Simulation summary

Within r2SCAN ΔSCF on r2SCAN+rVV10 geometries, a surface Si atom (bonded to 3 N, and to N of the adsorbate; 0.2 Å below the adsorbate-free surface's top heavy atom; Si-N 1.73 to 1.76 Å, Si-adsorbate N 1.85 Å) beside intact adsorbed Ta(NMe2)5 on adsorbate-free β-Si₃N₄(0001) (coverage 0.67 per nm²) (remark: its lab check passed, but had no case like this; the surface is metastable, as it has a lower form; at best metastable, as a reacted form is lower) is found to have a core-level Si 2p3/2 binding energy (from the vacuum level of the adsorbate-free surface, calibrated to one measured line) of 107.40 eV, a core-level Si 2p3/2 binding-energy shift (relative to the substrate's own line) of 0.59 eV, an initial-state part of the Si 2p3/2 shift (relative to the substrate's own line) of 0.76 eV and a final-state (screening) part of the Si 2p3/2 shift (relative to the substrate's own line) of -0.17 eV.
A Si atom (in Cl2HSi; bonded to H and 2 Cl, and to O of the surface) of reacted SiHCl3 (split into Cl2HSi (on O and Ti) and Cl (on Ti)) on bare anatase TiO2(101) (coverage 0.86 per nm²) was studied in PBEsol ΔSCF on r2SCAN+rVV10 geometries (remark: its lab check passed, but had no case like this; other products may be lower), where its core-level Si 2p3/2 binding energy (from the vacuum level of the adsorbate-free surface, calibrated to one measured line) equals 107.98 eV.
A Si atom (bonded to 3 H and N, and to 2 Ni of the surface) of intact adsorbed SiH3(NMe2) on bare (010) surface of NiSi (space group Pnma, b < a and b < c) (coverage 0.89 per nm²) was studied in RPBE ΔSCF on r2SCAN+rVV10 geometries (remark: its lab check passed, but had no case like this; the thin slab distorts; the surface is metastable, as it has a lower form), where its core-level Si 2p3/2 binding energy (from the Fermi level, calibrated to one measured line) equals 101.02 eV and its core-level Si 2p3/2 binding-energy shift (relative to the substrate's own line) equals 1.34 eV.
Within PBEsol ΔSCF on r2SCAN+rVV10 geometries, a surface Si atom (bonded to 4 O, and to N of the adsorbate; 1.4 Å below the adsorbate-free surface's top heavy atom) beside intact adsorbed Sn(NMe2)4 on dried a-SiO₂ with strained, exposed Si atoms and 1.4 free OH groups per nm² (coverage 0.69 per nm²) (remark: its lab check passed, but had no case like this; one small patch, and a learned potential made the glass; the surface is metastable, as it has a lower form) is found to have a core-level Si 2p3/2 binding energy (from the vacuum level of the adsorbate-free surface, calibrated to one measured line) of 108.76 eV and a core-level Si 2p3/2 binding-energy shift (relative to the substrate's own line) of 0.19 eV.